Computed values

## Hg₂Br₃I (Cm), 1 GPa
HSE06+D3 results
calculated minimum direct band gap: 2.767 eV